Q: What does HSE06 ΔSCF on r2SCAN+rVV10 geometries give for chlorinated monoclinic HfO2(-111), with 2.3 terminal Cl and 6.9 bridging Cl per nm² (remark: its lab check passed, but had no case like this; its calibration, in a metal, may not carry over)?
A: The hafnium 4f7/2 ionisation energy (interior line, approx. 6 Å below the surface, relative to vacuum, calibrated against a single measured line) is 23.13 eV.